Compound; Case; Theory; Computed gap of the thin slab with its surface states (before the step) [eV]; Highest occupied level of the slab (before the step, relative to vacuum) [eV]; Lowest unoccupied level of the slab (before the step, relative to vacuum) [eV]; Computed gap of the thin slab with its surface states (at the transition state) [eV]; Computed gap of the thin slab with its surface states (after the step, with any gaseous product gone) [eV]; Highest occupied level of the slab (after the step, with any gaseous product gone, relative to vacuum) [eV]
α-cristobalite SiO₂(101) at a single-silanol coverage of 4.9 groups/nm²; "etch step (*CH2)(*O)2SiF + HF(g) + HF(g) → (*CH2)(*O)SiF2 + *OH + HF(g) (HF breaking the Si-O back bond, with a second HF as the proton's relay; CH2 in place of one of the site's O neighbours), 1.63 nm² surface cell"; HSE06-D3(BJ)//r²SCAN+rVV10; 7.75; -9.10; -1.35; 7.58; 7.60; -8.98